Calculations on Pb6S2TeSe3 [C2] with GGA-PBEsol yield an enthalpy of mixing ΔH_mix from the C2/m end members Pb3SSe2 and Pb3STe2 of 5.791 meV per atom.